In10AlGaTe12, 2D slab by AM05 (remark: doubtful: it includes the strain energy of another functional's geometry) → mixing energy relative to isostructural In5GaTe6 and In5AlTe6 sheets -0.141 meV/atom